{"formula": "TiRh5Ga2", "sg": "I4/mmm, No. 139", "xc": "r2SCAN", "remark": "metallic, and in good metals electrons carry most of the heat", "bulk over shear modulus": 2.15, "longitudinal sound speed [km/s]": 5.94, "transverse sound speed [km/s]": 3.19, "mean sound speed [km/s]": 3.56, "Debye temperature [K]": 442, "minimum lattice thermal conductivity [W/(m K)]": 1.2}
{"formula": "CuCo4AlSe8", "sg": "F-43m, No. 216", "xc": "r2SCAN", "bulk over shear modulus": 1.94, "longitudinal sound speed [km/s]": 5.15, "transverse sound speed [km/s]": 2.85, "mean sound speed [km/s]": 3.17, "Debye temperature [K]": 359, "minimum lattice thermal conductivity [W/(m K)]": 0.87}